{"compound": "CuCo2As2O8(0 0 1) surface", "space_group": "#2", "system": "18.7 Å thick layer", "method": "HSE06", "computed band gap [eV]": 2.71}
{"compound": "Zr2AuZn(1 1 0) surface", "space_group": "#123", "system": "6.6 Å thick layer", "method": "r2SCAN+SOC", "computed band gap [eV]": 0.00}
{"compound": "ordered In0.5Ga0.5F3(11-20) surface", "space_group": "#148", "system": "7.8 Å thick layer", "method": "HSE06", "computed band gap [eV]": 5.70}
{"compound": "Nb4Mo8IrRh3", "space_group": "#8", "method": "HSE06", "computed band gap [eV]": 0.00}
{"compound": "B5P2AsSb2", "space_group": "C2", "system": "(100) surface, 7.7 Å film", "method": "HISS", "computed band gap [eV]": 0.97}
{"compound": "CdZn4Te5", "space_group": "I-4", "system": "(100) surface, 9.7 Å film", "method": "HISS+SOC", "computed band gap [eV]": 2.35}
{"compound": "Bi2O2S(1 0 0) surface", "space_group": "#58", "system": "7.6 Å thick layer", "method": "r2SCAN", "computed band gap [eV]": 1.98}
{"compound": "Sc8Ta(0 0 1) surface", "space_group": "#139", "system": "6.7 Å thick layer", "method": "r2SCAN+SOC", "computed band gap [eV]": 0.00}
{"compound": "CrSb3Se8", "space_group": "R-3m", "method": "HSE06", "computed band gap [eV]": 0.00}
{"compound": "EuIn4", "system": "(110) surface slab, approximately 9 Å thick, with Tl on the outermost In sites", "method": "HSE06", "computed band gap [eV]": 0.00}
{"compound": "Au4Cu(1 0 1) surface", "space_group": "#139", "system": "8.5 Å thick layer", "method": "PBEsol", "computed band gap [eV]": 0.00}
{"compound": "Y2Pt2In3(1 0 0) surface", "space_group": "#12", "system": "9.5 Å thick layer", "method": "r2SCAN", "computed band gap [eV]": 0.00}
{"compound": "Ti2WNi(1 1 0) surface", "space_group": "#123", "system": "8.8 Å thick layer", "method": "HSE06", "computed band gap [eV]": 0.00}
{"compound": "TaGe", "space_group": "#216", "method": "HSE06", "computed band gap [eV]": 0.00}
{"compound": "ordered Cd0.5Hg0.5S", "space_group": "#26", "method": "PBEsol", "computed band gap [eV]": 0.27}
{"compound": "VNiSi(1 0 0) surface", "space_group": "#62", "system": "14.8 Å thick layer", "method": "HSE06", "computed band gap [eV]": 0.00}
{"compound": "ordered In0.5Ga0.5Te", "space_group": "#164", "system": "two-dimensional (2D) nanosheet, 2 ML", "method": "HISS", "computed band gap [eV]": 1.83}
{"compound": "RbTl3Ta2S2Br10", "space_group": "#25", "method": "DD-r2SCANH", "computed band gap [eV]": 3.28}
{"compound": "Zn8Se4TeS3", "space_group": "R3m", "method": "B1WC", "computed band gap [eV]": 1.97}
{"compound": "Hf4Se", "space_group": "#122", "method": "optB88-vdW", "computed band gap [eV]": 0.00}
{"compound": "MgSc2Se(11-20) surface", "space_group": "#166", "system": "5.4 Å thick layer", "method": "LDA", "computed band gap [eV]": 0.00}
{"compound": "Sr2BiI(11-20) surface", "space_group": "#166", "system": "9.7 Å thick layer", "method": "HSE06", "computed band gap [eV]": 1.28}
{"compound": "TaNbAu", "space_group": "#129", "method": "r2SCAN", "computed band gap [eV]": 0.00}
{"compound": "Zr4NiBi2", "space_group": "I4/mcm", "method": "PBEsol", "computed band gap [eV]": 0.00}
{"compound": "In4Se3S", "space_group": "Pm", "system": "sheet, 1 layer", "method": "rVV10", "computed band gap [eV]": 1.36}
{"compound": "KMnO4(0 0 1) surface", "space_group": "#62", "system": "11.1 Å thick layer", "method": "HSE06", "computed band gap [eV]": 3.41}
{"compound": "ordered MgS0.5Se0.5(1 1 0) surface", "space_group": "#122", "system": "6.1 Å thick layer", "method": "PBEsol", "computed band gap [eV]": 2.78}
{"compound": "W3Al4", "space_group": "#139", "method": "r2SCAN", "computed band gap [eV]": 0.00}
{"compound": "NaRuPb2O6(0 0 1) surface", "space_group": "#14", "system": "8.1 Å thick layer", "method": "HSE06", "computed band gap [eV]": 0.00}
{"compound": "TiVO4(1 1 0) surface", "space_group": "#26", "system": "10.4 Å thick layer", "method": "HSE06", "computed band gap [eV]": 2.30}
{"compound": "GeAsSe", "space_group": "#12", "system": "two-dimensional (2D) nanosheet, 3 ML", "method": "HSE06+D3", "computed band gap [eV]": 1.24}
{"compound": "Mg2La3B", "space_group": "P2/m", "method": "PBEsol", "computed band gap [eV]": 0.00}